First-principles data

Task: estimate the DFT-r2SCAN result for hexagonal Ir₇B₃ (P6₃mc).
Answer: density 18.89 g/cm³, energy above competing phases 169 meV/atom, cohesive energy 6.86 eV/atom and states at Fermi level 0.75 per eV per atom

Task: estimate the DFT-r2SCAN result for monoclinic Zr₅N₆(10-1) surface (C2/m).
Answer: surface energy 1.3 J/m2

Q: What does r²SCAN+rVV10 give for rhombohedral SrGeN (R-3m)?
A: The shear modulus is 17 GPa and the Young's modulus is 48 GPa.

Task: estimate the r²SCAN+rVV10 result for rhombohedral CaGa₂I₆ (R3).
Answer: volume 40 Å³/atom